DFT results

* Ba2IrO4 [I4/mmm], +2% biaxial strain in the (001) plane: MS-B86bl volume 16.0 Å³ per atom